1. diamond (carbon), pair made of a substitutional N atom and a substitutional O atom (N<sub>C</sub>–O<sub>C</sub>), in its lowest form at each charge: HSE06 CTL (0/-1) referenced to the valence band edge, cell volume changed hydrostatically by -1.5% 4.364 eV, CTL (0/-1) referenced to the valence band edge, cell volume changed hydrostatically by +1.5% 4.304 eV, charge transition level ε(0/-1) relative to the VBM at -2% biaxial strain in the (001) plane, most favorable defect orientation 4.170 eV, charge transition level ε(0/-1) relative to the VBM at +2% biaxial strain in the (001) plane, most favorable defect orientation 3.964 eV, ε(0/-1) − E<sub>VBM</sub> for the lowest-energy orientation under [110] uniaxial stress at -1% strain 4.270 eV, ε(0/-1) − E<sub>VBM</sub> for the lowest-energy orientation under [110] uniaxial stress at +1% strain 4.273 eV
2. zincblende gallium(III) arsenide (F-43m, #216), Sn substituting for As (Sn<sub>As</sub>), charge -1, no free-carrier scattering, 1e20 defects/cm³: r²SCAN + T-matrix and Boltzmann transport (remark: this method missed its lab check on dopants that give free carriers; the defect's scattering is probably a little low) lattice thermal conductivity κ<sub>L</sub> at room temperature including only the force-constant perturbation of the defect 35.3 W/mK
3. amorphous InGaZnO4 of low density (5.53 g/cm³), In atom (neighbours O at 2.15, 2.15, 2.18, 2.22, 2.30 and 2.45 Å; H at 2.15 Å; nearest metal Zn at 2.93 Å; 2.15 Å from the defect) at interstitial H (charge 0; as H on metal; nearest metals Zn at 1.8 Å, In at 2.2 Å, In at 3.0 Å, Zn at 3.1 Å and Zn at 3.3 Å): r2SCAN (remark: a learned potential made the glass; the structure isn't a minimum in HSE06; this form is never the stable one in HSE06) s-projected atomic spin population (PAW sphere) -0.006 electrons, p-orbital spin population in the atom's PAW sphere -0.001 electrons, d-orbital spin population in the atom's PAW sphere 0.007 electrons
4. gaseous La(NH2)⁺, doublet, cation of: amidolanthanum: ωB97X-D3(BJ) zero-point vibrational energy (ZPVE) 0.630 eV